First-principles data

compound & symmetry & case & method & ΔV$_{rel}$(B_i) [Å^3] & change in the cell's net magnetic moment due to a single boron interstitial [Bohr magnetons] \\
\hline
Cr$_{5}$N$_{6}$ & P6$_{3}$/mcm & interstitial B (B$_\text{i}$) & r2SCAN & 10.7 & 1.11 \\
skutterudite cobalt triphosphide & - & interstitial B (B$_\text{i}$) & r2SCAN & 3.1 & 0.00 \\
In$_{3}$AlN$_{4}$ & Cm & interstitial B (B$_\text{i}$) & r2SCAN & 19.2 & 0.00 \\
CaNiVO(PO$_{4}$)$_{2}$ & Pnma & interstitial B (B$_\text{i}$) & r2SCAN+U & 17.2 & 1 \\